Simulation summary

| Compound | Case | Method | Remark | Segregation energy from the same sort of site in bulk TiSi2 (negative if bound) at the most stable site [eV] |
|---|---|---|---|---|
| interstitial B at the (113) twin boundary in C54 TiSi2 | 1.4 solute atoms per nm², with a the shortest axis and c the longest | GGA-PBEsol | not checked against measurements | -0.84 |